Computed values

| formula | symmetry | system | method | remark | result |
|---|---|---|---|---|---|
| Y6Ga2Se9S3 | P1, No. 1 | - | PBEsol | - | average volume per atom 24 Å^3/atom |
| Na2ThAs2 | P-3m1, No. 164 | neutral V(Na), pure-element reservoirs, 45-atom supercell | r2SCAN | - | formation energy E_f 1.9 eV |
| HfZrAg | P4/mmm | - | MS-B86bl | doubtful: it includes the strain energy of another functional's geometry | enthalpy of formation -0.2 eV per atom |
| TiSn2TaSe5S3 | Pm, No. 6 | - | r²SCAN+rVV10 | doubtful: it includes the strain energy of another functional's geometry | E_mix (ref. TiSn2TaS8 and TiSn2TaSe8, both P2/m) -3.681 meV/atom |
| HfSeHBr | R3m | sheet, 1 layer | HISS+SOC | doubtful | IP 6.8 eV |
| CuSn2SeS3 | R-3m, No. 166 | neutral Sn(S), pure-element reservoirs, 28-atom supercell | mBEEF | doubtful: it includes the strain energy of another functional's geometry | formation energy E_f 1.3 eV |
| RuPt2Ni2Al5 | P4mm, No. 99 | neutral V(Ni) (14-fold site), 40-atom supercell | r²SCAN+rVV10 | - | density of states within about 0.4 eV of the Fermi energy 0.372 states/eV per atom |
| PdNi5 | P-62m, No. 189 | (10-10) face, film thickness 11.3 Å | PBEsol | - | surface energy 2.5 J m⁻² |
| Ti5Ga2Sn | Fmmm, No. 69 | In(Sn), sublattice concentration 1/4 | PBEsol | - | density of states within about 0.4 eV of the Fermi energy 1.252 states/eV per atom |
| Ca2Au8Sn | P-1, No. 2 | neutral Ca(i), pure-element reservoirs, 33-atom supercell | HSE06 | doubtful: it includes the strain energy of another functional's geometry | formation energy E_f -0.4 eV |
| Ba2Sr7 | P-3m1 | (0001) surface, 12.3 Å film | WC | doubtful: it includes the strain energy of another functional's geometry | surface energy 0.6 J m⁻² |
| monoclinic Cu2SiS3 | - | - | r2SCAN | - | average volume per atom 17 Å^3/atom |
| Ag4Hg3Sn2Se9 | P1, No. 1 | Au(Hg) (site 1 of 3), sublattice concentration 1/6 | HSE06 | - | calculated HOMO-LUMO energy gap ΔE_HL 0.000 eV |
| Mg2Sn2P3As | C2, No. 5 | Au(Mg), sublattice concentration 1/12 | r2SCAN | - | length of lattice vector a 12.95 Å; cell parameter along the b axis 5.932 Å; c lattice constant 5.984 Å; average distance from the dopant site to its 4 nearest neighbors 2.481 Å; volume change per atom -0.480 % |
| ScMoO4F | C2/m | - | HISS | - | calculated band-gap energy 6.1 eV |
| PdNi2Se2 | C2/m, No. 12 | neutral V(Pd) (site 1 of 3), pure-element reservoirs, 40-atom supercell | r2SCAN | - | formation energy E_f 0.6 eV |
| AgCu2Al4 | R-3m, No. 166 | neutral V(Ag), pure-element reservoirs, 28-atom supercell | vdW-DF-cx | doubtful: it includes the strain energy of another functional's geometry | formation energy E_f 1.0 eV |
| ZnMnAsO | P4/nmm, No. 129 | neutral V(As), pure-element reservoirs, 32-atom supercell | r²SCAN+rVV10 | doubtful: it includes the strain energy of another functional's geometry | formation energy E_f 1.0 eV |
| Zr5In | Cmmm | - | r²SCAN+D3(BJ) | - | average volume per atom 22 Å^3/atom |
| Au4Cu | I4/m, No. 87 | - | EAM (force field) | - | average volume per atom 16 Å^3/atom |
| Sr2Zn4GaSn3 | P-4m2, No. 115 | - | r²SCAN+D3(BJ)-ATM | - | density of states within about 0.4 eV of the Fermi energy 0.237 states/eV per atom |
| BaInGaO4 | Imma, No. 74 | - | MACE-MPA-0 (machine-learned potential) | - | enthalpy of formation -2.0 eV per atom |
| MgHgGa2Al2S6Se2 | P1, No. 1 | - | PBEsol | - | enthalpy of formation -0.8 eV per atom |
| TaAu5 | Amm2, No. 38 | (010) face, film thickness 8.4 Å | r2SCAN | doubtful: the cells may differ in a second way, such as a distortion that only some of them made, so their differences needn't come from the stated change | electron work function 5.0 eV |